compound & space group & theory & bare plasma frequency ω$_{pl}$ [eV] & rms band velocity at the Fermi level [×10⁵ m/s] & ρ·λ [×10⁻¹⁶ Ω m²] & smallest intraband plasma frequency [eV] & ħω_p (max) [eV] & product of resistivity and electron mean free path along the most favourable axis [×10⁻¹⁶ Ω m²] \\
\hline
hexagonal Al$_3$In$_2$IrSc$_3$ & P$\bar{6}$2m & r²SCAN & 3.18 & 5.04 & 25.2 & 3.14 & 3.20 & 24.4 \\
Mo2C & P-3m1 & r²SCAN & 6.64 & 6.86 & 7.82 & 6.10 & 7.59 & 6.29 \\